bare Rh(111) surface, surface Rh atom (bonded to H and 9 Rh; level with the adsorbate-free surface's top heavy atom; one of 2 alike) beside reacted SiH(NMe2)3 (split into C6H18N3Si (on Rh) and H (on Rh)), coverage 1.01 per nm² by r2SCAN on r2SCAN+rVV10 geometries (remark: other products may be lower) → atoms-in-molecules (AIM) charge on Rh in the ground state 0.00 e, final-state Bader charge of Rh, including the core-hole charge -0.12 e